Task: estimate the HSE06 result for substitutional Co on the Ti site (CoTi) in rutile TiO2 (P4_2/mnm) (with the pure elements as reservoirs) (remark: a hybrid suits this metal reservoir poorly; not checked against measurements).
Answer: formation energy ΔE_f with the Fermi level at the center of the bandgap 6.08 eV, favoured charge state with the Fermi energy at the middle of the band gap -2 e, defect formation energy of the +1 charge state for E_F at the valence band edge 7.35 eV, defect formation energy of the 0 charge state for E_F at the valence band edge 7.62 eV and defect formation energy of the -2 charge state for E_F at the valence band edge 9.50 eV